First-principles data

r²SCAN predicts that the carbon–hydrogen complex (Cᵢ–Hᵢ) in diamond cubic Si (Fd3̄m, No. 227) (charge 0, C1 symmetry, local vibrational mode: the 4th highest of 7) has a share of the mode's kinetic energy (on the defect's C) of 0.69, a share of the mode's kinetic energy (on a Si 1.83 Å from the defect's C) of 0.14, a share of the mode's kinetic energy (on the defect's H) of 0.08, a share of the mode's kinetic energy (on a Si 1.89 Å from the defect's C) of 0.06, a share of the mode's kinetic energy (on a Si 1.91 Å from the defect's C) of 0.03 and an angle of the motion from a ⟨111⟩ direction (for the defect's C) of 6 degrees.
r²SCAN predicts that the calcium–lithium complex (Ca_Ga–Li_Ga) in α-GaN (charge -2, Cs symmetry, local vibrational mode: the 2nd highest of 5 found about its light atoms, mainly a stretch of N-Li, in a phonon gap) (remark: the defect has a further local mode, which wasn't calculated; further local modes may be missing) has a share of the mode's kinetic energy (on an N 2.04 Å from the defect's Li) of 0.44, a share of the mode's kinetic energy (on the defect's Li) of 0.39, a share of the mode's kinetic energy (on a nearby Ca) of 0.04 and an angle of the motion from the c axis (for the defect's Li) of 9 degrees.
r²SCAN predicts that the gallium–carbon complex (Ga_Si–Cᵢ) in 4H-SiC (P6₃mc, No. 186) (4H polytype, charge -1, Cs symmetry, local vibrational mode: the highest of 2, mainly a stretch of C-C) has a share of the mode's kinetic energy (on the defect's C) of 0.49, a share of the mode's kinetic energy (on a C 1.34 Å from the defect's C) of 0.49 and an angle of the motion from the c axis (for the defect's C) of 82 degrees.
r²SCAN predicts that the magnesium–phosphorus complex (Mg_Si–P_Si) in quartz (SiO₂) (P3₂21, No. 154) (charge -1, C1 symmetry, local vibrational mode: the 2nd highest of 2, mainly a stretch of O-P, in a phonon gap) has a share of the mode's kinetic energy (on an O 1.56 Å from the defect's P, the higher in share of 2 such) of 0.39, a share of the mode's kinetic energy (on the defect's P) of 0.14, a share of the mode's kinetic energy (on an O 1.56 Å from the defect's P, the lower in share of 2 such) of 0.12 and a share of the mode's kinetic energy (on a nearby O) of 0.07.
r²SCAN gives carbon replacing oxygen (C_O) in baddeleyite-type HfO₂ (charge +3, at a 3-fold site of O, C1 symmetry, local vibrational mode: the 2nd highest of 2, an asymmetric O-C-O stretch) a share of the mode's kinetic energy (on the defect's C) of 0.64, a share of the mode's kinetic energy (on an O 1.41 Å from the defect's C) of 0.25 and a share of the mode's kinetic energy (on an O 1.39 Å from the defect's C) of 0.06.
r²SCAN predicts that Ge on Si's site next to Si on N's site in β-Si3N4 (P63/m) (charge +3, Cs symmetry, local vibrational mode: the 3rd highest of 4, mostly of atoms other than the defect's Si, in a phonon gap) (remark: may lie within the host's longitudinal optical band) has a share of the mode's kinetic energy (on an N 1.74 Å from the defect's Si, the higher in share of 2 such) of 0.37, a share of the mode's kinetic energy (on an N 1.74 Å from the defect's Si, the lower in share of 2 such) of 0.29 and a share of the mode's kinetic energy (on a nearby N) of 0.05.
r²SCAN predicts that the carbon–carbon complex (C_Al–C_Al) in α-Al₂O₃ (R3̄c, No. 167) (charge -4, C1 symmetry, local vibrational mode: the highest of 5, shared by the defect's C and C) has a share of the mode's kinetic energy (on the other of the defect's two C) of 0.48, a share of the mode's kinetic energy (on one of the defect's two C) of 0.47, a share of the mode's kinetic energy (on an O 1.31 Å from the defect's C) of 0.03 and an angle of the motion from the c axis (for the other of the defect's two C) of 66 degrees.